formula, symmetry, system, functional, remark, defect formation enthalpy ΔH_f [eV]
Cu11Sb3, #6, "neutral vacant Cu site (Va_Cu) (site 2 of 11), 28-atom host supercell, Cu-rich regime", HSE06, doubtful: it includes the strain energy of another functional's geometry, 0.04
Zn6SeTe5, #8, "neutral vacant Te site (Va_Te) (site 5 of 5), 36-atom cell, chemical potentials of the pure elements", TM, doubtful: it includes the strain energy of another functional's geometry, 3.19
Sc4PdNi2Ag, R-3m, "neutral Sc-on-Pd antisite, 32-atom cell, from the pure elements", HSE06, doubtful: it includes the strain energy of another functional's geometry, 3.34
TiSn2PtS8, #10, "neutral interstitial Pt (Pt_i), 24-atom cell, chemical potentials of the pure elements", r2SCAN+D3(BJ), -, 0.65
UFe8Al4, #12, "neutral Al antisite on the Fe site (Al_Fe) (site 2 of 2), 26-atom cell, chemical potentials of the pure elements", LDA, doubtful: it includes the strain energy of another functional's geometry, -0.98
Ta3CSe3, -, "neutral Se-on-C antisite in a sheet, 28-atom cell, from the pure elements", HSE06, doubtful: it includes the strain energy of another functional's geometry, 2.78
HfTi3CrC5, #160, "neutral vacant C site (Va_C) (site 5 of 5), 40-atom cell, chemical potentials of the pure elements", PET-OMat-S (machine-learned potential), -, -0.46
Ru3CoAgAl5, #8, "neutral vacant Al site (Va_Al) (next to 2 Ag, 4 Al, 1 Co and 3 Ru), 30-atom cell, chemical potentials of the pure elements", PBEsol, -, 1.95
NaBa3Ru2O9, #164, "neutral C interstitial (C_i), 30-atom cell, chemical potentials of the pure elements", r2SCAN+SOC, -, 1.10
ZrNbRu2, Fm-3m, "neutral Ru-on-Nb antisite, 32-atom cell, from the pure elements", r²SCAN, -, 0.61
In6Se3S2, #12, "neutral vacant Se site (Va_Se) (6-fold site), 33-atom cell, chemical potentials of the pure elements", r²SCAN, -, 2.48
Sr3CaFe4O12, #38, "neutral vacant Sr site (Va_Sr) (site 3 of 3), 40-atom cell, chemical potentials of the pure elements", HSE06, doubtful: it includes the strain energy of another functional's geometry, 9.56
Ba4Ag3Ga, #25, "neutral vacant Ba site (Va_Ba) (next to 6 Ag and 1 Ga), 32-atom cell, chemical potentials of the pure elements", HSE06, doubtful: it includes the strain energy of another functional's geometry, 1.45
LiNbO3-type LiReO3, -, "neutral vacant Re site (Va_Re), 40-atom cell, chemical potentials of the pure elements", HSE06, doubtful: it includes the strain energy of another functional's geometry, -0.29
Sn3Ge4Se2Te5, Cm, "neutral Ge vacancy (site 1 of 4), 42-atom cell, from the pure elements", PET-OMAD-S (machine-learned potential), -, 0.11
MgB2S4, #87, "neutral vacant Mg site (Va_Mg), 56-atom cell, chemical potentials of the pure elements", PBEsol, -, 4.16
Cd3SnTe4, #121, "neutral Cd antisite on the Sn site (Cd_Sn), 32-atom cell, chemical potentials of the pure elements", PBEsol, -, -0.98
Na2BaSiSe4, I-42m, "neutral Se-on-Na antisite, 32-atom cell, from the pure elements", PBEsol, -, 3.21
Hf3VCN3, Amm2, "neutral N vacancy (next to 4 Hf and 2 V), 32-atom cell, from the pure elements", r2SCAN+rVV10, doubtful: it includes the strain energy of another functional's geometry, 3.07
HfV6P4, #187, "neutral Hf antisite on the vanadium site (Hf_V) (4-fold site), 33-atom cell, chemical potentials of the pure elements", BLYP, doubtful: it includes the strain energy of another functional's geometry, 1.59
Ga6Al2N3As5, P1, "neutral As interstitial, 32-atom cell, from the pure elements", HSE06, doubtful: it includes the strain energy of another functional's geometry, 2.55
Cd7Se5Te2, #119, "neutral vacant Se site (Va_Se) (site 3 of 3), 28-atom cell, chemical potentials of the pure elements", r²SCAN, -, 2.72
Sr2Zn3Ga4Ge, #115, "neutral Ge antisite on the Zn site (Ge_Zn) (4-fold site), 30-atom cell, chemical potentials of the pure elements", HSE06, doubtful: it includes the strain energy of another functional's geometry, 0.01
ZrOsAs, #157, "neutral C interstitial (C_i), 27-atom cell, chemical potentials of the pure elements", PET-OMAD-S (machine-learned potential), -, 1.25
InAl5Sb6, #6, "neutral interstitial Al (Al_i), 24-atom cell, chemical potentials of the pure elements", PET-OMat-S (machine-learned potential), -, 1.92
TaMo3Si2Ge6, #6, "neutral Ta antisite on the Mo site (Ta_Mo) (next to 5 Ge and 4 Si), 24-atom cell, chemical potentials of the pure elements", HSE06, doubtful: it includes the strain energy of another functional's geometry, 0.19
CaH2CdO2Cl2, #156, "neutral vacant H site (Va_H) (site 2 of 2), 32-atom cell, chemical potentials of the pure elements", HSE06, -, 3.02
Ge2Si9C, Cm, "neutral Ge-on-Si antisite (site 1 of 5), 48-atom cell, from the pure elements", PET-OMAD-S (machine-learned potential), -, 0.23
ScWF6, #225, "neutral H interstitial (H_i), 32-atom cell, chemical potentials of the pure elements", PET-MAD-S 1.6 (machine-learned potential), -, 2.50
Zr3PdZn8, Cm, "neutral Zr vacancy (next to 3 Pd, 12 Zn and 1 Zr), 36-atom cell, from the pure elements", PBEsol, -, 2.56
In2Ga5P2As5, Imm2, "neutral As vacancy (site 5 of 5), 28-atom cell, from the pure elements", PBEsol, -, 2.67
Ta2NbSi3C6, #156, "neutral Nb antisite on the Si site (Nb_Si) (site 1 of 3), 36-atom cell, chemical potentials of the pure elements", r²SCAN, -, 0.82